Li$_2$NbBiO$_6$ (R3), +1.5% biaxial strain parallel to (0001) by DFT (PBEsol) -> strain along the (0001) plane normal -0.514 %
MnFePtCo$_9$ (P3m1), +1% biaxial strain parallel to (0001) by DFT (PBE) -> strain along the (0001) plane normal -0.567 %
Cd$_3$Hg$_2$Zn$_2$Te$_7$ (R3m), +0.75% biaxial strain parallel to (0001) by DFT (PBE) -> strain along the (0001) plane normal -0.526 %
MgZnO$_2$ (P3m1), +2% biaxial strain parallel to (0001) by DFT (PBE) -> strain along the (0001) plane normal -2.202 %
TiSiC$_2$ (P3m1), -0.75% biaxial strain parallel to (0001) by DFT (PBEsol) -> strain along the (0001) plane normal 1.027 %
GaAlAsSb (P3m1), +1% biaxial strain in the (0001) plane by DFT (PBEsol) -> strain along the (0001) plane normal -0.444 %
VMoS$_2$Se$_2$ (P$\bar{6}$m2), +0.8% biaxial strain parallel to (0001) by PBE+D3(BJ) -> strain along the (0001) plane normal -0.312 %
NaBaBi (P$\bar{6}$2m), +2.25% biaxial strain parallel to (0001) by DFT (PBEsol) -> strain along the (0001) plane normal -1.386 %
TaNb$_3$S$_4$Se$_4$ (P3m1), +2.4% biaxial strain parallel to (0001) by PBE+D3(BJ) -> strain along the (0001) plane normal -1.279 %
GaAlSb$_2$ (R3m), -2.4% biaxial strain parallel to (0001) by DFT (PBEsol) -> strain along the (0001) plane normal 1.319 %
SbVS$_4$ (P3m1), -3% biaxial strain parallel to (0001) by PBE+D3(BJ) -> strain along the (0001) plane normal 1.811 %
8H-SiC (P63mc), +3% biaxial strain in the (0001) plane by DFT (PBEsol) -> strain along the (0001) plane normal -0.604 %
MoSTe (R3m), -1.2% biaxial strain in the (0001) plane by PBE+D3(BJ) -> strain along the (0001) plane normal 0.774 %
Al2SeS (P3m1), +1.6% biaxial strain in the (0001) plane by PBE+D3(BJ) -> strain along the (0001) plane normal -0.876 %
In3GaSe2S2 (P3m1), +1.5% biaxial strain in the (0001) plane by PBE+D3(BJ) -> strain along the (0001) plane normal -1.228 %
In$_3$Ga$_2$Sb$_5$ (R3m), -1.5% biaxial strain parallel to (0001) by DFT (PBEsol) -> strain along the (0001) plane normal 0.885 %
TaSiC$_2$ (P3m1), +3% biaxial strain parallel to (0001) by DFT (PBE) -> strain along the (0001) plane normal -1.814 %
Ta$_5$Cr$_3$Al$_2$C$_6$ (P3m1), +3% biaxial strain parallel to (0001) by DFT (PBE) -> strain along the (0001) plane normal -2.361 %
Ge7Si (P3m1), +0.5% biaxial strain in the (0001) plane by DFT (PBE) -> strain along the (0001) plane normal -0.164 %
YScGaN3 (P3m1), +0.75% biaxial strain in the (0001) plane by DFT (PBE) -> strain along the (0001) plane normal -0.363 %
anti-CdCl2-type Cs$_2$O (R$\bar{3}$m), -1.2% biaxial strain parallel to (0001) by DFT (r2SCAN) -> strain along the (0001) plane normal 1.413 %
ZrBr (R$\bar{3}$m), +2.4% biaxial strain parallel to (0001) by PBE+D3(BJ) -> strain along the (0001) plane normal -1.099 %
Y$_2$Ni$_2$BiSb (R3m), +3% biaxial strain parallel to (0001) by DFT (PBEsol) -> strain along the (0001) plane normal -2.116 %
SrAg2ZrSn2 (R3m), +1.6% biaxial strain in the (0001) plane by DFT (PBEsol) -> strain along the (0001) plane normal -1.730 %